First-principles data

Mg3Ru3Ga2B in P-62m by DFT-r2SCAN -> mean interband ε2 from 800 to 2500 nm 35
Cs₇Au₅O₂ in Immm by DFT-r2SCAN -> mean Bader basin volume (Cs) 36.5 Å³, mean Bader basin volume (Au) 42.9 Å³, mean Bader basin volume (O) 16.0 Å³
C₁₈H₉BO₃ in C2/c by r²SCAN+rVV10 -> distance to the next valence band 0.00 eV
RhPtZn in Cm by DFT-r2SCAN -> volume 14.2 Å³ per atom